First-principles data

compound, space group, system, theory, remark, result
In4P3As, "Pmm2, no. 25", "Sb dopant on an As site, 1 in every 4 substituted", r2SCAN+SOC, -, substitution energy 0.6 eV
MnPt5(1 0 0), "Cmmm, no. 65", 7.7-Å-thick slab, r2SCAN, doubtful: it includes the strain energy of another functional's geometry, surface energy 2.1 J/m²